Simulation summary

Crystal	Symmetry	Functional	Remark	Formation enthalpy [eV/atom]
Cu4Al3	R3	PET-MAD-S 1.6 (machine-learned potential)	-	-0.13
tetragonal Eu₂Cs₂PAs	P4mm, No. 99	DFT (r2SCAN)	-	-0.98
monoclinic Sn₅PbSe₆	C2/m, No. 12	DFT (PBEsol)	-	-0.46
trigonal Cu₂YLaO₄	P-3m1, No. 164	WC	-	-2.36
rhombohedral Fe₁₇Lu₂	R-3m, No. 166	DFT (PBEsol)	-	-0.02
tetragonal Ag₄NiPt₅	P4/mmm, No. 123	AM05	doubtful: it includes the strain energy of another functional's geometry	0.03
PbCd3S4	Cc	hybrid DFT (HSE06)	-	-0.62
monoclinic Hg₃Sn₃S₂Te₄	Pm, No. 6	DFT (r2SCAN)	doubtful: it includes the strain energy of another functional's geometry	-0.20
triclinic C₂₆H₁₀N₄O₄	P-1, No. 2	rVV10	-	-0.03
tetragonal WZr₄N₄	I4/m, No. 87	RPA@r2SCAN	-	-1.46
tetragonal NiNb₂	I4/mcm, No. 140	PET-OMat-S (machine-learned potential)	-	-0.16
PtCo2PdNi4	P-4m2	DFT (r2SCAN)	-	-0.03